Computed values

Formula; Space group; Case; Functional; Remark; Result
gas-phase reaction Al(EtCp)Cl2 → AlHCl2 + cyclo[C(CHCH3)CHCHCHCH]; -; -; r²SCAN+rVV10//PBE0-D3(BJ); "the same calculation in ωB97M-V missed its lab check on main-group barriers; the saddle lies below the separated products; a bond opens before this saddle, over an unknown barrier"; activation enthalpy at 298 K (one step) 170.2 kJ mol⁻¹
Ir(CH2CHCH2)(CO)2* decomposition to Ir(CO)2* + CH2CHCH2* on an Si-terminated IrSi(011) slab with axes labelled so that b < a < c; -; -; rev-vdW-DF2; -; "length of the breaking Ir-C bond in the transition state 2.90 angstrom; rigid-slab imaginary frequency at the first-order saddle point, given as a positive number 50 cm^-1; q_Bader(ads) at the TS -1.04 e; ZPE correction to Ea,fwd -0.02 eV"
one V atom on a free-standing pristine WS2 monolayer with the trigonal prismatic 1H structure; -; -; HSE06+rVV10 on r²SCAN+rVV10 geometries; "not checked against measurements; assumes that the spin changes freely"; through-plane migration barrier across the sheet from the landing site 3.25 eV
one Nb atom on free-standing pristine hexagonal bilayer SiO2; -; -; rev-vdW-DF2 on r²SCAN+rVV10 geometries; the same calculation in r2SCAN+rVV10 missed its lab check; "binding strength at the deepest site, measured from the isolated atom (positive if bound) 1.51 eV; energy at the top of the pass-through barrier, relative to the atom far from the sheet 0.15 eV"
Si; Fd-3m; triaxial tension, σ1 = σ2 = σ3; r²SCAN; -; lowest phonon frequency at 12% mean linear strain (small-supercell wavevectors, translational modes excluded, negative if imaginary) 4.41 THz
non-crystalline Ta2O5 with 4.7 surface OH groups per square nanometer; -; reaction OH* + BuPO3H2 → O2P(OH)Bu* + H2O (BuPO3H2 = butylphosphonic acid), simulation cell cross-section 1.27 nm²; rev-vdW-DF2//r²SCAN+rVV10; "not checked against measurements; one patch of a glass that a learned potential made; the slab has a lower form"; "reaction energy from the separated reactants to the adsorbed products -1.93 eV; reaction energy including product desorption, relative to the separated reactants -0.74 eV; desorption energy E_des of the gas-phase product 1.20 eV"
a-Si3N4 slab terminated by NH2 (4.3 nm⁻²) and NH (4.3 nm⁻²); -; "reaction N-H* + MoCl5 → N-MoCl4* + HCl at a full inhibitor layer of butanoic acid (bound by nPrCOOH + NH2* → C4H7O2* + NH3; 4.3 per nm²), less one molecule per cell,, 1.16 nm² slab cell, gas phase at 10 Pa"; transition-state theory on r²SCAN+rVV10; "not checked against measurements; from a constrained structure, not a true saddle; its edge-sharing tetrahedra may be unusually reactive; one patch of a glass that a learned potential made; the slab has a lower form; the true top may be higher; with estimated vibrations"; "Arrhenius activation energy for reaction from the adsorbed state (400 °C) 1.35 eV; log10 A (s⁻¹), reaction from the adsorbed state, 400 °C 13.2; lg(k/s⁻¹) for the reaction starting from the adsorbed state, 400 °C 3.1; base-10 logarithm of the reactive sticking coefficient, 400 °C -8.8"
bixbyite In2O3; -; substitutional magnesium impurity at the indium site, C2 site of the In sublattice, net charge +1, 1x10^20 defects per cm^3, ignoring scattering by free electrons and holes; HSE06 (partly with r²SCAN force constants) + T-matrix and Boltzmann transport; "the same calculation in r2SCAN missed its lab check on dopants that give free carriers; the defect's scattering is probably a little low"; "average phonon-defect scattering rate at 0.5 THz due to force-constant changes only 0.036 ns⁻¹; average phonon-defect scattering rate at 1 THz due to force-constant changes only 0.59 ns⁻¹; average phonon-defect scattering rate at 1.5 THz due to force-constant changes only 3.2 ns⁻¹; average phonon-defect scattering rate at 2 THz due to force-constant changes only 12 ns⁻¹; average phonon-defect scattering rate at 3 THz due to force-constant changes only 72 ns⁻¹; average phonon-defect scattering rate at 4 THz due to force-constant changes only 77 ns⁻¹"
wurtzite GaN; P63mc; substitutional manganese impurity at the gallium site, overall spin moment 2 μB when the defect charge is +2, 3 μB when it is +1; r²SCAN; such values missed their lab check; "structural relaxation energy of the q = +2 state from the atomic positions of the q = +1 state 0.58 eV; mean number of phonons emitted (Huang–Rhys factor) on relaxing in charge state +2 from the charge +1 geometry 11; effective phonon energy ħΩ in charge state +2, along the +2/+1 configuration coordinate 48 meV; structural relaxation energy of the q = +1 state from the atomic positions of the q = +2 state 0.66 eV; mean number of phonons emitted (Huang–Rhys factor) on relaxing in charge state +1 from the charge +2 geometry 12; effective phonon energy ħΩ in charge state +1, along the +2/+1 configuration coordinate 49 meV"
a-InGaO (In:Ga = 1:2); -; "In atom (with a share of the trapped electrons; neighbours O at 2.14, 2.18, 2.19, 2.22 and 2.38 Å; nearest metal Ga at 2.68 Å; 1.9 Å from the defect) at an O vacancy (charge 0; the missing O was bonded to 2 In and 2 Ga; nearest metals Ga at 1.5 Å, In at 1.9 Å, In at 2.3 Å, Ga at 2.5 Å and Ga at 3.4 Å)"; r²SCAN; a learned potential made the glass; increase in s-electron count within the atomic sphere relative to the same atom without the defect 0.08
gas-phase reaction SnCl4 → SnCl3 + Cl; -; -; a collision-limit estimate on ωB97M(2)//PBE0-D3(BJ); not checked against measurements; "maximum possible log10 k∞ at 200 °C, k∞ in s⁻¹ -21.2; maximum possible log10 k∞ at 300 °C, k∞ in s⁻¹ -14.4; maximum possible log10 k∞ at 400 °C, k∞ in s⁻¹ -9.7"
isolated neutral Ge–Xe atom pair; -; zero of energy at infinitely separated atoms, lowest electronic state obtained; scalar-relativistic LDA; not checked against measurements; "pair potential V(r) at r = 2.2 Å 1.366 eV; pair potential V(r) at r = 2.4 Å 0.233 eV; pair potential V(r) at r = 2.6 Å -0.245 eV; pair potential V(r) at r = 2.8 Å -0.402 eV; pair potential V(r) at r = 3 Å -0.408 eV"
HfCuSi; Pnma; r²SCAN geometry, b < a < c setting; r²SCAN + SOC + Boltzmann transport with a constant mean free path; the same calculation in r2SCAN missed its lab check; "Hall carrier concentration nH at 295 K (from the magnitude of the mean RH) 2.23 ×10²² cm⁻³; Hall-effect mobility at 295 K per nm of carrier mean free path 1.49 cm² V⁻¹ s⁻¹"
CO on Cl/Rh(111) at an Cl precoverage of 3.0 atoms/nm²; -; cell cross-section 1.01 nm^2; rev-vdW-DF2; -; "net Bader charge of the adsorbate -0.33 e; Δφ on adsorption 0.31 eV; maximum harmonic vibrational wavenumber of the adsorbate 1724 cm^-1"
gaseous SiH2FI; -; name: fluoroiodosilane; PBE0-D3(BJ)//ωB97X-D3(BJ); -; "vertical ionization energy 10.01 eV; IP_ad 9.71 eV"
the reaction cyclo[C(CH2CH3)CH2CH2CH2CH2]* → cyclo[C(CH2CH3)CH2CH2CH2CH]* + H* on Ru(10-11); -; -; harmonic transition-state theory on rev-vdW-DF2; this method missed its lab check on barriers; "log10 k_fwd (s⁻¹) at 200 °C 13.0; log10 k_fwd (s⁻¹) at 300 °C 13.1; log10 k_fwd (s⁻¹) at 400 °C 13.1; common logarithm of the rate constant of the back reaction in s⁻¹ per site, at 300 °C and unit coverages 5.9"
amorphous In-Ga-Zn-O (In:Ga:Zn = 2:2:1); -; O atom (bonded to 1 In and 2 Ga at 1.82 to 2.24 Å), non-defective cell, melt-quench realization 2; r²SCAN with semicore states; "such values missed their lab check; a learned potential made the glass"; ¹⁷O quadrupole coupling C_Q (eQV_zz/h) 4.52 MHz
an isolated pair of neutral Nb and Te atoms; -; lowest electronic state found, classical scattering by the repulsive part of the potential, by centre-of-mass energy; scalar-relativistic PBE0; not checked against measurements; "diffusion cross section at 100 eV 5.59 Å²; diffusion cross section at 300 eV 3.48 Å²; diffusion cross section at 1000 eV 1.90 Å²; diffusion cross section at 3000 eV 1.03 Å²"
amorphous In-Ga-Zn-O (In:Ga:Zn = 2:1:1); -; "O atom (bonded to 2 In, 1 Ga and 1 Zn; 2.78 Å from the defect) at an O vacancy holding one H (charge +1; as H on metal; the missing O was bonded to 1 In, 1 Ga and 1 Zn; nearest metals Ga at 1.8 Å, In at 2.3 Å, Zn at 2.6 Å, Ga at 3.3 Å and Zn at 3.5 Å)"; r²SCAN; "not checked against measurements; a learned potential made the glass; without the cell's charged background, about 0.2 eV higher per unit of positive charge; with the core hole its sign may differ"; "ΔEB(O 1s, initial state) with respect to the pristine-film O average 0.45 eV; O 1s BE shift (initial state only, same atom, defective minus pristine) 0.19 eV"
SiClCH2CHCH2* fragmentation step giving CH2CHCH2* + SiCl* on a CoSi(100) slab with an Co/Si mixed termination; -; -; harmonic transition-state theory on RPBE//rev-vdW-DF2; -; "log10 k_fwd (s⁻¹) at 200 °C 2.6; log10 k_fwd (s⁻¹) at 300 °C 4.4; log10 k_fwd (s⁻¹) at 400 °C 5.7; common logarithm of the rate constant of the back reaction in s⁻¹ per site, at 300 °C and unit coverages 6.1"
F at the Σ5 (001) twist grain boundary in fcc Ir; -; one solute atom per 0.74 nm²; PBEsol; the same calculation in r2SCAN missed its lab check; impurity segregation energy from substitutional solution in bulk iridium, energetically most favourable site (negative if bound) -1.52 eV
a-InGaO (In:Ga = 1:1); -; "O atom (bonded to 1 In and 3 Ga; 3.17 Å from the defect) at an O vacancy (charge 0; the missing O was bonded to 3 In and 1 Ga; nearest metals Ga at 1.7 Å, In at 2.0 Å, In at 2.5 Å, In at 2.7 Å and In at 3.2 Å)"; LAK on r²SCAN geometries; "such values missed their lab check; a learned potential made the glass; it may ionize in a larger cell"; ¹⁷O quadrupole coupling C_Q (eQV_zz/h) -2.52 MHz
InP (F-43m) with S replacing 1.56% of the P atoms (3.1×10²⁰ cm⁻³); -; periodic impurity array (q = 0), undoped r2SCAN+rVV10 latt. params., w/o SOC; r²SCAN; not checked against measurements; "doping-induced valence band edge shift (aligned at the host cores) -0.029 eV; fraction of spectral weight preserved at the valence band edge 98 %; S contribution to the valence band maximum 0.4 %; change in CBM energy due to doping, with the host atom cores as reference -0.066 eV; spectral weight PKm(k) of the conduction band edge state 97 %; percentage contribution of sulfur to the conduction band minimum (CBM) 1.2 %"
amorphous In-Ga-Zn-O (In:Ga:Zn = 10:1:1); -; "O atom (bonded to 4 In; 3.41 Å from the defect) at an O vacancy (charge 0; the missing O was bonded to 4 In; nearest metals In at 1.9 Å, In at 2.1 Å, In at 2.3 Å, In at 2.3 Å and In at 3.4 Å)"; LAK on r²SCAN geometries; "such values missed their lab check; a learned potential made the glass"; ¹⁷O quadrupole coupling C_Q (eQV_zz/h) 2.29 MHz
low-density amorphous InGaZnO4 (4.75 g/cm³); -; "Ga atom (neighbours O at 1.84, 1.86, 1.91 and 1.94 Å; nearest metal Ga at 2.81 Å; 4.01 Å from the defect) at an O vacancy holding two H (charge +1; as H2; the missing O was bonded to 1 Ga and 2 Zn; nearest metals Ga at 1.8 Å, Zn at 2.6 Å, Zn at 2.8 Å, In at 3.1 Å and Ga at 3.7 Å)"; r²SCAN; "a learned potential made the glass; the structure isn't a minimum in HSE06; this form is never the stable one in HSE06"; "s-like net spin within the atom's PAW radius 0.002 electrons; p spin population ρp inside the atom's PAW sphere -0.001 electrons; nd↑ − nd↓ in the atom's PAW sphere 0.002 electrons"
amorphous Ga2O3; -; "O atom (of a hydroxyl; neighbours Ga at 1.92 Å (which has 4 O), Ga at 2.06 Å (5 O); H at 0.981 Å; 0.98 Å from the defect) at interstitial H (charge -1; as a hydroxyl; nearest metals Ga at 2.4 Å, Ga at 2.5 Å, Ga at 2.5 Å, Ga at 2.6 Å and Ga at 2.9 Å)"; r²SCAN; "not checked against measurements; a learned potential made the glass; metals trap two of the electrons, and in HSE06 such forms are almost never as stable as charge +1; without the cell's charged background, about 0.2 eV higher per unit of positive charge; with the core hole its sign may differ"; "ΔEB(O 1s, initial state) with respect to the pristine-film O average 0.75 eV; O 1s BE shift (initial state only, same atom, defective minus pristine) 0.43 eV"
the gas-phase ion-pair formation e⁻ + BH(OH) → B(OH)⁺ + H⁻ + e⁻; -; -; PBE0-D3(BJ)//ωB97X-D3(BJ); not checked against measurements; thermochemical threshold at 0 K 11.41 eV
α-As2Te3; C2/m; interstitial H, with the pure elements as reservoirs; rev-vdW-DF2 with HSE06 band edges; "a lower state may be missing; not checked against measurements"; "E_form (EF at midgap) 0.79 eV; favored charge state for the Fermi level at the gap center 1 e"
the reaction SiHCl3* → SiHCl2* + Cl* on Mo(111); -; -; rev-vdW-DF2; "this method missed its lab check; it probably has a faster way to split; the saddle is mainly another motion than the bond's breaking"; "activation energy from the adsorbed reactant 0.20 eV; ETS relative to the gas-phase reactant -0.52 eV"
non-crystalline SiO2 with 4.1 surface OH groups per square nanometer; -; "reaction Ru(tmm)(CO)3 → Ru(tmm)(CO)2* + CO (Ru(tmm)(CO)3 = tricarbonyl(trimethylenemethane)ruthenium) at a full inhibitor layer of benzotriazole (bound by benzotriazole + OH* → C6H4N3* + H2O; 2.1 per nm²), 1.45 nm² slab cell, gas phase at 10 Pa"; transition-state theory on HSE06-D3(BJ)//r²SCAN+rVV10; "not checked against measurements; an unconfirmed saddle; one patch of a glass that a learned potential made; the slab has a lower form; with estimated vibrations"; "log10(r_net / s⁻¹) per site at 150 °C, competing reactions neglected -19.0; log10(r_net / s⁻¹) per site at 250 °C, competing reactions neglected -15.7; log10(r_net / s⁻¹) per site at 350 °C, competing reactions neglected -13.4"
amorphous In-Ga-Zn oxide (In:Ga:Zn = 1:1:4); -; O atom (bonded to 1 In and 3 Zn at 1.96 to 2.10 Å), defect-free, quenched sample 3; HSE06 on r²SCAN geometries; "such values missed their lab check; a learned potential made the glass"; ¹⁷O quadrupole coupling C_Q (eQV_zz/h) -3.46 MHz
the reaction SiCl* + H* → HCl* + Si* on Si-terminated ZrSi2(021) (axes c < a < b); -; -; RPBE//rev-vdW-DF2; not checked against measurements; ΔE of reaction with adsorbates at infinite separation 1.69 eV